DFT results

Mn2YPN [Cmcm, #63] | GGA-PBEsol (remark: doubtful: it relaxed to a cell whose proportions differ from the given one's by over 8%) | bulk modulus B 211 GPa
Al6Pt2WNb3 [R3m, #160] | GGA-PBEsol | bulk modulus B 187 GPa
GaAgRbF6 [C2, #5] | GGA-PBEsol | bulk modulus B 29 GPa
InCuCoSc [F-43m, #216] | GGA-PBEsol | bulk modulus B 124 GPa
NiPt4Fe4 [I4/mmm, #139] | EAM (force field) | bulk modulus B 202 GPa
Fe4CoGa2 [R-3m] | PET-OMat-S (machine-learned potential) | bulk modulus B 144 GPa
Cu2NiBa [R-3m, #166] | GGA-PBEsol | bulk modulus B 65 GPa
Ca3PClIBr [Pmmm] | PBEsol+D3(BJ) | bulk modulus B 42 GPa
barium metaniobate (BaNb2O6) [Pbam, #55] | GGA-PBEsol | bulk modulus B 126 GPa
TiHf2SiC4 [P3m1, #156] | GGA-PBEsol | bulk modulus B 167 GPa
MoW8 [I4/mmm, #139] | EAM (force field) | bulk modulus B 301 GPa
NbSrNO2 [I4cm, #108] | MACE-MPA-0+D3(BJ) (machine-learned potential) | bulk modulus B 151 GPa
InLaCa2S4 [P2/m, #10] | r²SCAN | bulk modulus B 52 GPa
Sc3Y2SiTe5 [C2/m, #12] | MACE-MPA-0 (machine-learned potential) | bulk modulus B 48 GPa
NiCo2Nb [R-3m, #166] | r²SCAN (remark: doubtful) | bulk modulus B 227 GPa
In2PdSc [C2/m, #12] | GGA-PBEsol (remark: doubtful: it relaxed to a cell whose proportions differ from the given one's by over 8%) | bulk modulus B 85 GPa
SrBaSbI [R3m, #160] | SevenNet-0 (machine-learned potential) | bulk modulus B 31 GPa
NbTiSc2Ge2 [P-4m2, #115] | PET-OMAD-S (machine-learned potential) | bulk modulus B 97 GPa
Y3Ca2LiS6 [C2/m, #12] | r²SCAN | bulk modulus B 70 GPa
Sc5NO5 [C2/m, #12] | GGA-PBEsol | bulk modulus B 180 GPa
Al2ZnY3 [P-3m1, #164] | GGA-PBEsol | bulk modulus B 69 GPa
Ga3RhLa [I4mm, #107] | GGA-PBEsol | bulk modulus B 95 GPa
Ga2Sc4Ge3O15 [Cc, #9] | r²SCAN | bulk modulus B 158 GPa
Y4InSe3 [I4/mmm] | HSE | bulk modulus B 70 GPa